Simulation summary

[DD-r2SCAN] monoclinic hafnium(IV) oxide (space group #14), calcium dopant on a hafnium site next to a fluorine dopant on an oxygen site, lowest-energy structure taken separately for each charge (remark: not checked against measurements): min eig(Pij), elastic dipole tensor, q = -1, EF − E_VBM = 0 (positive for expansion) = 7.1 eV, middle eigenvalue of the elastic dipole tensor, charge state -1, EF at the valence band maximum (positive for lattice expansion) = 8.7 eV, maximum principal elastic dipole, charge -1, EF − E_VBM = 0 (positive for expansion) = 15.4 eV